1. Al4FeRh3 (space group P4/mmm, no. 123): r²SCAN shear modulus of elasticity 111 GPa, Young's modulus of elasticity 279 GPa
2. MnO8Sb2Sn (space group Cmmm, no. 65): r²SCAN shear modulus of elasticity 87 GPa, Young's modulus of elasticity 226 GPa